Simulation summary

We ran r²SCAN shifted to the HSE06 gap on Yb2(C2O4)(HPO3)2·4H2O in P-1 and found that its long-wavelength index of refraction is 1.56, its high-frequency relative permittivity is 2.42, its real refractive index (589 nm) is 1.57, its long-wavelength birefringence is 0.086, its 589 nm birefringence is 0.089 and its reciprocal dispersive power is 73.
We ran r²SCAN on Mg2 P1 Rh3 in R-3m and found that its mean atomic volume is 14.9 Å^3/atom.
We ran r²SCAN on Ag1 Ca1 F5 in P-1 and found that its electron effective mass at 12° from the normal to the ac plane is 5.7 m_0 and its effective mass mn* for electrons 20° away from the a axis is 15 m_0.
When C8H8BrNO4S in P-1 is calculated with r²SCAN+rVV10, the VB1–VB2 splitting is 0.09 eV.
When Au1 H3 Ti3 in Pm-3n is calculated with r²SCAN, the EFG asymmetry (H) is 0.00, the magnitude of e²qQ/h at the H site is 0.023 MHz and the highest H NQR frequency is 0.017 MHz.
When Ru2 Si2 Sm1 in I4/mmm is calculated with r²SCAN, the average Bader volume per Sm atom is 17.5 Å3, the average Bader volume per Ru atom is 19.3 Å3 and the average Bader volume per Si atom is 14.3 Å3.
When Au4In3Sb in Pmm2 is calculated with r²SCAN, the spectral width of the hyperbolic regime is 0.00 eV and the average imaginary part of the interband relative permittivity (800–2500 nm) is 72.
When Mo1 V1 W1 in Cm is calculated with r²SCAN, the unscreened Drude plasma frequency ħω_p is 6.54 eV, the minimum Drude plasma frequency over polarization directions is 6.33 eV, the lowest bulk plasmon energy is 11.16 eV, the negative of the ratio of the real to the imaginary part of the permittivity at 633 nm is 0.02, the solar absorptance αs (opaque) is 35 % and the visible light transmission (VLT) through a 10 nm film is 17 %.